DFT results

formula; theory; remark; result
P63/mmc Ti2AlN(0001) on F-43m GaSb(111)A, fit 2; r2SCAN+rVV10 with HSE06 band edges; this method failed a lab check: a barrier's change between two metals on one substrate; "electron barrier 0.500 eV; hole barrier 0.114 eV"
Mo contact to ZnS(110); r2SCAN with HSE06 band edges; "this method failed a lab check: a barrier's change between two contacts on one III–V crystal; this method failed a lab check: a barrier's change between two nitrides or other such compounds on Si or Ge"; "electron barrier 1.44 eV; hole barrier 1.92 eV"
VN(100)/1L MoSSe (S side down) contact; r2SCAN+rVV10 with HSE06 band edges; this method failed a lab check: a barrier's change between two contacts, against spectra; "electron barrier 0.192 eV; hole barrier 1.76 eV"
FePd(100) (P4/mmm)/ZrO2(100) (P4_2/nmc) interface; r2SCAN+rVV10 with HSE06 band edges; this method failed a lab check: a barrier's change between two metals on one substrate; "electron barrier 1.17 eV; hole barrier 4.53 eV"
LaGa2(0001) (P6/mmm)/BaF2(111) (Fm-3m) interface; r2SCAN+rVV10 with HSE06 band edges; this method failed a lab check: a barrier's change between two metals on one substrate; "electron barrier 1.02 eV; hole barrier 7.81 eV"
P21/c MoO2(010) on P42/mnm TiO2(101), fit 2; r2SCAN+rVV10 with HSE06 band edges; this method failed a lab check: a barrier's change between two metals on one substrate; "electron barrier 0.909 eV; hole barrier 2.47 eV"
monolayer SnSe on ZrN(100); r2SCAN+rVV10 with HSE06 band edges; "the sheet didn't stay whole; this method failed a lab check: a barrier's change between two contacts, against spectra"; "electron barrier 0.234 eV; hole barrier 1.31 eV"
WC(10-11) (P-6m2)/ZnS(10-10) (P6_3mc) [4H polytype] interface; r2SCAN+rVV10 with HSE06 band edges; this method failed a lab check: a barrier's change between two metals on one substrate; "electron barrier 1.47 eV; hole barrier 1.97 eV"
Fm-3m TiC(100) on Fm-3m CaO(100); r2SCAN+rVV10 with HSE06 band edges; this method failed a lab check: a barrier's change between two metals on one substrate; "electron barrier 2.75 eV; hole barrier 2.56 eV"
Ni2Ge contact to InAs(001); r2SCAN with HSE06 band edges; "this method failed a lab check: a barrier's change between two contacts on one III–V crystal; this method failed a lab check: a barrier's change between two nitrides or other such compounds on Si or Ge"; "electron barrier -0.273 eV; hole barrier 0.522 eV"
V(110)/Ta2O5(110) interface; r2SCAN+rVV10 with HSE06 band edges; -; electron barrier 0.709 eV
P4/nmm HfSiS(001) on Fm-3m LiH(100); r2SCAN+rVV10 with HSE06 band edges; this method failed a lab check: a barrier's change between two metals on one substrate; "electron barrier 3.28 eV; hole barrier 0.679 eV"